Calculated properties

compound, space group, system, theory, remark, substitution energy [eV]
FeAl6, Cmcm, "Mn(Fe), 1 of 4 replaced", HSE, -, 0.56
rocksalt SnTe, Fm-3m, "Co(Sn), 1 of 16 replaced", r²SCAN+rVV10, -, 1.43
Ni3Al8, C2/m, "Au(Ni) (next to 12 Al), 1 of 9 replaced", vdW-DF-C09, doubtful: it includes the strain energy of another functional's geometry, 0.56
La2TaIr3Si4, P-4m2, "Nb(Ta), 1 of 4 replaced", MS1, doubtful: it includes the strain energy of another functional's geometry, -0.14
rutile GeO2, -, "Zn(Ge), 1 of 16 replaced", r²SCAN, -, 4.76
Nb6IrNi, Pm-3, "Au(Ir), 1 of 4 replaced", PET-OMat-S (machine-learned potential), -, 1.39
Rh4InSe8, I-4m2, "Te(Se) (4-fold site), 1 of 16 replaced", HSE, doubtful: it includes the strain energy of another functional's geometry, 0.16
SrZnSi, P63/mmc, "Ga substituting for Si, 1 in 8", GGA-PBEsol, -, 0.43
SrAuAg2, R3m, "Mg(Ag) (10-fold site), 1 of 16 replaced", r²SCAN, -, -0.07
anorpiment (As2S3), -, "Si(As) (site 1 of 4), 1 of 16 replaced", r²SCAN+D3(BJ), doubtful: it includes the strain energy of another functional's geometry, 0.03
ordered CdS0.5Se0.5, P-1, "Br(S) (site 1 of 2), 1 of 9 replaced", r²SCAN, doubtful, -0.36
sudovikovite (PtSe2), -, "Au(Pt), 1 of 9 replaced", SevenNet-l3i5 (machine-learned potential), doubtful: it includes the strain energy of another functional's geometry, 1.27